BaY2Pt9 (R-3m) / r²SCAN / interband contribution to ε2 at 0.5 eV 61 / interband contribution to ε2 at 0.75 eV 50 / interband contribution to ε2 at 1 eV 37 / interband contribution to ε2 at 1.25 eV 37 / interband contribution to ε2 at 1.5 eV 34 / interband contribution to ε2 at 2 eV 25
Sn5GeSe6 (C2/m) / r2SCAN+rVV10 / interband contribution to ε2 at 0.5 eV 18 / interband contribution to ε2 at 0.75 eV 17 / interband contribution to ε2 at 1 eV 22 / interband contribution to ε2 at 1.25 eV 27 / interband contribution to ε2 at 1.5 eV 33 / interband contribution to ε2 at 2 eV 43
Pt2Si2Y (Fmmm, orthorhombic) / r²SCAN / interband contribution to ε2 at 3 eV 9.7 / interband contribution to ε2 at 5 eV 8.2
Ce2Tc3Cu (C2/m) / r²SCAN / interband contribution to ε2 at 0.5 eV 99 / interband contribution to ε2 at 0.75 eV 77 / interband contribution to ε2 at 1 eV 68 / interband contribution to ε2 at 1.25 eV 60 / interband contribution to ε2 at 1.5 eV 51 / interband contribution to ε2 at 2 eV 35
Al2Ga3Y (C2/c, monoclinic) / r²SCAN / interband contribution to ε2 at 3 eV 19 / interband contribution to ε2 at 5 eV 6.2
Pd12Sn3Ti (P4/mmm, tetragonal) / r²SCAN / interband contribution to ε2 at 3 eV 15 / interband contribution to ε2 at 5 eV 5.8
Zr2MoPd (P4/mmm) / r²SCAN / interband contribution to ε2 at 3 eV 17 / interband contribution to ε2 at 5 eV 10
GaIn3Pt4Sr2 (P-4m2, tetragonal) / r²SCAN / interband contribution to ε2 at 3 eV 7.3 / interband contribution to ε2 at 5 eV 4.9
Y4InSnN (Cmcm) / r²SCAN / interband contribution to ε2 at 0.5 eV 17 / interband contribution to ε2 at 0.75 eV 27 / interband contribution to ε2 at 1 eV 25 / interband contribution to ε2 at 1.25 eV 23 / interband contribution to ε2 at 1.5 eV 24 / interband contribution to ε2 at 2 eV 13
Pt9Sb2Zn (P4/mmm, tetragonal) / r²SCAN / interband contribution to ε2 at 0.5 eV 23 / interband contribution to ε2 at 0.75 eV 23 / interband contribution to ε2 at 1 eV 22 / interband contribution to ε2 at 1.25 eV 22 / interband contribution to ε2 at 1.5 eV 34 / interband contribution to ε2 at 2 eV 37
Ag4Au2Pd (Cmmm, orthorhombic) / r²SCAN / interband contribution to ε2 at 3 eV 7.3 / interband contribution to ε2 at 5 eV 4.5
IrYZr (Pnma, orthorhombic) / r²SCAN / interband contribution to ε2 at 0.5 eV 66 / interband contribution to ε2 at 0.75 eV 40 / interband contribution to ε2 at 1 eV 24 / interband contribution to ε2 at 1.25 eV 18 / interband contribution to ε2 at 1.5 eV 18 / interband contribution to ε2 at 2 eV 16
CaLa2Pt (R3m, rhombohedral) / r²SCAN / interband contribution to ε2 at 0.5 eV 93 / interband contribution to ε2 at 0.75 eV 41 / interband contribution to ε2 at 1 eV 35 / interband contribution to ε2 at 1.25 eV 26 / interband contribution to ε2 at 1.5 eV 18 / interband contribution to ε2 at 2 eV 11
SrCaAg2 (Pmma) / r²SCAN / interband contribution to ε2 at 3 eV 3.2 / interband contribution to ε2 at 5 eV 2.5
Al3Cu2Hf2NiY (Amm2, orthorhombic) / r²SCAN / interband contribution to ε2 at 3 eV 13 / interband contribution to ε2 at 5 eV 8.1
YNiSn (P-62m) / r²SCAN / interband contribution to ε2 at 0.5 eV 12 / interband contribution to ε2 at 0.75 eV 9.7 / interband contribution to ε2 at 1 eV 25 / interband contribution to ε2 at 1.25 eV 43 / interband contribution to ε2 at 1.5 eV 33 / interband contribution to ε2 at 2 eV 20
In8PdY2 (P4/mmm, tetragonal) / r²SCAN / interband contribution to ε2 at 0.5 eV 67 / interband contribution to ε2 at 0.75 eV 53 / interband contribution to ε2 at 1 eV 42 / interband contribution to ε2 at 1.25 eV 37 / interband contribution to ε2 at 1.5 eV 33 / interband contribution to ε2 at 2 eV 28
Al3GaPt2Sc2 (Cm, monoclinic) / r²SCAN / interband contribution to ε2 at 3 eV 12 / interband contribution to ε2 at 5 eV 9.6
Ag3Mg2Zn (Cmmm, orthorhombic) / r²SCAN / interband contribution to ε2 at 3 eV 7.2 / interband contribution to ε2 at 5 eV 2.3
AlHfRu2 (P4/mmm, tetragonal) / r²SCAN / interband contribution to ε2 at 3 eV 20 / interband contribution to ε2 at 5 eV 11
Pd2SnBi (Pbcm) / r²SCAN / interband contribution to ε2 at 0.5 eV 116 / interband contribution to ε2 at 0.75 eV 78 / interband contribution to ε2 at 1 eV 49 / interband contribution to ε2 at 1.25 eV 34 / interband contribution to ε2 at 1.5 eV 24 / interband contribution to ε2 at 2 eV 12
NiRu4P3 (P63mc) / r²SCAN / interband contribution to ε2 at 3 eV 16 / interband contribution to ε2 at 5 eV 11
InY4Zn (P4/mmm, tetragonal) / r²SCAN / interband contribution to ε2 at 0.5 eV 50 / interband contribution to ε2 at 0.75 eV 28 / interband contribution to ε2 at 1 eV 34 / interband contribution to ε2 at 1.25 eV 26 / interband contribution to ε2 at 1.5 eV 18 / interband contribution to ε2 at 2 eV 16
ScYZn4 (Immm, orthorhombic) / r²SCAN / interband contribution to ε2 at 0.5 eV 57 / interband contribution to ε2 at 0.75 eV 36 / interband contribution to ε2 at 1 eV 20 / interband contribution to ε2 at 1.25 eV 17 / interband contribution to ε2 at 1.5 eV 17 / interband contribution to ε2 at 2 eV 11